Calculated properties

[DFT-r2SCAN] La2NiPd3Ge4 [P-4m2, tetragonal]: modulus of the nickel nuclear quadrupole coupling e²Qq/h = 0.325 MHz, highest Ni NQR frequency = 0.162 MHz
[r2SCAN+U] SrCa2CrF8 [Pmmm, orthorhombic]: modulus of the calcium nuclear quadrupole coupling e²Qq/h = 2.46 MHz, highest Ca NQR frequency = 0.494 MHz, EFG V_zz (Cr) = -11.4 ×10²¹ V/m², asymmetry parameter of the electric field gradient at Cr = 0.14, modulus of the chromium nuclear quadrupole coupling e²Qq/h = 41.3 MHz, highest Cr NQR frequency = 20.7 MHz
[DFT-r2SCAN] CaRu2SiC [Cmcm]: modulus of the ruthenium nuclear quadrupole coupling e²Qq/h = 106 MHz, highest Ru NQR frequency = 29.6 MHz, EFG V_zz (Si) = 1.71 ×10²¹ V/m², asymmetry parameter of the electric field gradient at Si = 0.71, EFG V_zz (C) = -3.07 ×10²¹ V/m², asymmetry parameter of the electric field gradient at C = 0.34
[DFT-r2SCAN] RbNaReH9 [Pnma]: modulus of the sodium nuclear quadrupole coupling e²Qq/h = 0.358 MHz, highest Na NQR frequency = 0.196 MHz, EFG V_zz (Re) = -3.43 ×10²¹ V/m², asymmetry parameter of the electric field gradient at Re = 0.31, modulus of the rhenium nuclear quadrupole coupling e²Qq/h = 161 MHz, highest Re NQR frequency = 47.4 MHz
[DFT-r2SCAN] MgGeWO6 [P-31c]: modulus of the germanium nuclear quadrupole coupling e²Qq/h = 0.614 MHz, highest Ge NQR frequency = 0.102 MHz, EFG V_zz (W) = 16.2 ×10²¹ V/m², asymmetry parameter of the electric field gradient at W = 0.00, EFG V_zz (O) = 4.39 ×10²¹ V/m², asymmetry parameter of the electric field gradient at O = 0.83
[DFT-r2SCAN] BaCu4Ge2 [Cmmm, orthorhombic]: modulus of the germanium nuclear quadrupole coupling e²Qq/h = 26.6 MHz, highest Ge NQR frequency = 4.30 MHz
[DFT-r2SCAN] K2NaGeF8 [P-1, triclinic]: modulus of the sodium nuclear quadrupole coupling e²Qq/h = 3.71 MHz, highest Na NQR frequency = 2.02 MHz, EFG V_zz (Ge) = 2.55 ×10²¹ V/m², asymmetry parameter of the electric field gradient at Ge = 0.27, modulus of the germanium nuclear quadrupole coupling e²Qq/h = 12.1 MHz, highest Ge NQR frequency = 2.00 MHz
[DFT-r2SCAN] Co2NiGa8 [Cmmm]: modulus of the nickel nuclear quadrupole coupling e²Qq/h = 13.5 MHz, highest Ni NQR frequency = 7.52 MHz